V6IrAl (space group Pm-3), neutral V-on-Ir antisite, 32-atom cell, from the pure elements; r2SCAN meta-GGA; E_f 2.26 eV
K2B2Se7 (space group P-1), neutral K vacancy defect (VK), 44-atom cell, from the pure elements; DFT (PBEsol); E_f 3.21 eV
Hf4Zr2CN5 (space group C2/m), neutral C on the N site (CN) (site 3 of 3), 36-atom cell, from the pure elements; HSE06 hybrid DFT (remark: doubtful: it includes the strain energy of another functional's geometry); E_f 1.12 eV
La3SnO2 (space group I4/mmm), neutral C interstitial, 30-atom cell, from the pure elements; r2SCAN meta-GGA; E_f 1.41 eV
Hf2V2C3N (space group Pmmm), neutral vanadium vacancy defect (Va_V) (next to 4 C and 2 N), 32-atom cell, from the pure elements; MS1 (remark: doubtful: it includes the strain energy of another functional's geometry); E_f 3.35 eV
Hf3Zr2S9Se (space group P3m1), neutral S vacancy defect (VS) (site 8 of 9), 45-atom cell, from the pure elements; SevenNet-l3i5 (machine-learned potential) (remark: doubtful: it includes the strain energy of another functional's geometry); E_f 3.12 eV
Sr2PtNi3Sb4 (space group P-4m2), neutral Pt on the Sb site (PtSb) (site 2 of 3), 30-atom cell, from the pure elements; BEEF-vdW (remark: doubtful: it includes the strain energy of another functional's geometry); E_f 0.11 eV
NaCeSe2 (space group R-3m), neutral Na vacancy defect (VNa), 28-atom cell, from the pure elements; r2SCAN meta-GGA (remark: doubtful: it includes the strain energy of another functional's geometry); E_f 2.23 eV
Sr2RuFeO6 (space group C2/m), neutral Fe vacancy defect (VFe), 40-atom cell, from the pure elements; r2SCAN meta-GGA; E_f 5.89 eV
In3Ga3As4Sb2 (space group Pm), neutral In on the Ga site (InGa) (site 2 of 3), 24-atom cell, from the pure elements; DFT (PBEsol); E_f 0.16 eV
CsHg2InTe4 (space group I222), neutral interstitial Hg (Hg_i), 32-atom cell, from the pure elements; r2SCAN meta-GGA; E_f 0.00 eV
SnGeIn4Se8 (space group R3m), neutral Ge on the Se site (GeSe) (next to 3 In and 1 Sn), 28-atom cell, from the pure elements; r2SCAN meta-GGA (remark: doubtful: it includes the strain energy of another functional's geometry); E_f 1.10 eV